Compound, Case, Theory, Lowest Wiberg bond order from Pb to the ligand's phosphoryl O, Highest Wiberg bond order from Pb to the ligand's phosphoryl O, Wiberg bond index (WBI) of the Pb–water bond
aqueous [Pb(C2H4O7P2)(H2O)]²⁻, "distorted pyramidal, with the ion at the apex, singlet, ligand bound by 3 phosphoryl O, protonated at alcohol O; ligand, in any protonation state: 1-hydroxyethane-1,1-diphosphonate", ωB97M-V/SMD//B3LYP-D4 with no outer waters, 0.25, 0.41, 0.21